DFT results

Within r²SCAN-D4//ωB97X-D3(BJ), the dissociative attachment process e + BH₂(CF₃) → H + BH(CF₃)⁻ in the gas phase (remark: not checked against measurements; a ground state's spin is unsure) is found to have a thermochemical reaction threshold ΔE(0 K) of 2.94 eV.
Within ωB97M-V//ωB97X-D3(BJ), the gas-phase dissociative electron attachment e⁻ + SiCl3(NSi2H6) → SiCl2(NSi2H6)⁻ + Cl (remark: not checked against measurements) is found to have a thermochemical reaction threshold ΔE(0 K) of 2.10 eV.
Within r²SCAN-D4//ωB97X-D3(BJ), the gas-phase dissociative electron attachment e⁻ + AuMe(PMe3) → AuMe⁻ + PMe3 (remark: not checked against measurements) is found to have a thermochemical reaction threshold ΔE(0 K) of 1.42 eV.
the gas-phase dissociative electron attachment e⁻ + TaO(OH)2 → TaO(OH)⁻ + OH was studied in B2GP-PLYP-D3(BJ)//ωB97X-D3(BJ) (remark: not checked against measurements), where its thermochemical reaction threshold ΔE(0 K) equals 4.41 eV.
the gas-phase dissociative electron attachment e⁻ + ZrCl4(NH3) → ZrCl4⁻ + NH3 was studied in PBE0-D3(BJ)//ωB97X-D3(BJ) (remark: not checked against measurements), where its thermochemical reaction threshold ΔE(0 K) equals -0.66 eV.
Within ωB97M-V//ωB97X-D3(BJ), the gas-phase electron-impact dissociative ionization AlF(OH)₂ + e⁻ → OH⁺ + AlF(OH) + 2e⁻ (remark: not checked against measurements) is found to have a thermochemical reaction threshold ΔE(0 K) of 18.50 eV.
the gas-phase electron-impact dissociative ionization PtBr(CO) + e⁻ → CO⁺ + PtBr + 2e⁻ was studied in r²SCAN-D4//ωB97X-D3(BJ) (remark: not checked against measurements), where its thermochemical reaction threshold ΔE(0 K) equals 16.87 eV.
the gas-phase dissociative ionization e⁻ + HfCl(OH) → Hf(OH)⁺ + Cl + 2 e⁻ was studied in r²SCAN-D4//ωB97X-D3(BJ) (remark: not checked against measurements; the spin-orbit correction may lower a closed shell slightly too much), where its thermochemical reaction threshold ΔE(0 K) equals 11.65 eV.